DFT results

Within r2SCAN, BeSi2N2Br4 in P21, #4 is found to have a density of 3.53 g/cm³ and a cohesive energy per atom of 4.23 eV per atom. Cs3As7 (cesium arsenide) in P21/m, #11 was studied in r2SCAN+rVV10, where its density equals 4.07 g/cm³, its energy relative to competing phases equals 38 meV atom⁻¹ and its cohesive energy per atom equals 2.84 eV per atom. K2NaCrF6 in Fm-3m was studied in r2SCAN, where its density equals 3.18 g/cm³, its energy relative to competing phases equals -43 meV atom⁻¹ and its cohesive energy per atom equals 4.32 eV per atom. Li7Lu3Cu2As6 (lithium lutetium copper arsenide) in P31m, #157 was studied in r2SCAN, where its density equals 6.49 g/cm³, its energy relative to competing phases equals 13 meV atom⁻¹ and its cohesive energy per atom equals 3.72 eV per atom. Within r2SCAN+rVV10, Ba2BiCuSe4 (barium bismuth copper selenide) in Amm2, #38 is found to have a density of 6.16 g/cm³ and a cohesive energy per atom of 4.09 eV per atom. Ca2LuI6 (calcium lutetium iodide) in P2/m, #10 was studied in r2SCAN+rVV10, where its density equals 4.86 g/cm³, its energy relative to competing phases equals 60 meV atom⁻¹, its cohesive energy per atom equals 3.60 eV per atom and its Fermi-level density of states equals 0.00 per eV per atom. Within r2SCAN, Rb2ReF6 (rubidium rhenium fluoride) in P-3m1, #164 is found to have a density of 5.27 g/cm³, an energy relative to competing phases of -74 meV atom⁻¹ and a cohesive energy per atom of 4.37 eV per atom. Within r2SCAN, Au3BO3 in R-3c, #167 is found to have a density of 10.63 g/cm³, an energy relative to competing phases of 122 meV atom⁻¹ and a cohesive energy per atom of 4.41 eV per atom. Within PBEsol, HfIrGe in P-62m is found to have a density of 15.20 g/cm³ and a Fermi-level density of states of 0.62 per eV per atom. Within PBE, ScTa2B6 (scandium tantalum boride) in R-3m, #166 is found to have a density of 9.34 g/cm³, an energy relative to competing phases of -137 meV atom⁻¹, a cohesive energy per atom of 7.28 eV per atom and a Fermi-level density of states of 0.20 per eV per atom. Cs2NaCuCl6 (cesium sodium copper chloride) in Fm-3m, #225 was studied in r2SCAN, where its density equals 3.43 g/cm³, its energy relative to competing phases equals 20 meV atom⁻¹ and its cohesive energy per atom equals 3.00 eV per atom. Within r2SCAN, KYMn2O6 (potassium yttrium manganese oxide) in Pmc21, #26 is found to have a density of 5.26 g/cm³, an energy relative to competing phases of 65 meV atom⁻¹ and a cohesive energy per atom of 5.31 eV per atom.